Calculated properties

Ru [P6₃/mmc, hexagonal], nitrogen at an interstitial site, supercell size: 96 sites | DFT (r2SCAN) (remark: not checked against measurements) | energy gain over off-centre nitrogen on a vacant ruthenium site, with any replaced atom transferred to the bulk: 1.57 eV
Cu [Fm3̄m, cubic], nitrogen at an interstitial site, supercell size: 108 sites | DFT (r2SCAN) (remark: not checked against measurements) | energy gain over off-centre nitrogen on a vacant copper site, with any replaced atom transferred to the bulk: 0.79 eV
Mo [Im3̄m, cubic], carbon at an interstitial site, supercell size: 108 sites | DFT (r2SCAN) (remark: not checked against measurements) | energy gain over off-centre carbon on a vacant molybdenum site, with any replaced atom transferred to the bulk: 1.43 eV
Al [Fm-3m], S off-centre on a vacant Al site, 108-site supercell | DFT (r2SCAN) (remark: not checked against measurements) | energetic preference for this site over interstitial S (any removed host atom referenced to the bulk): 1.25 eV